Calculated properties

We ran DFT-PBEsol on the point defect v(Rb) (q = 0) (site 2 of 3) in Rb3BiF6 (rubidium bismuth fluoride) (R3, no. 146) (30-atom cell) and found that its M_tot per cell is 1 Bohr magnetons and its maximum local spin moment is 0.162 Bohr magnetons.